Task: estimate the SCAN+rVV10 result for the (010) face of AuBaBiSe3 [#11] (4.2 Å thick film) (remark: doubtful: the cells may differ in a second way, such as a distortion that only some of them made, so their differences needn't come from the stated change).
Answer: electron affinity (EA) 3.31 eV

Task: estimate the HSE06+D3 result for an isolated sheet of PdPS (palladium phosphide sulfide) [#60] (1 monolayer).
Answer: electron affinity (EA) 4.18 eV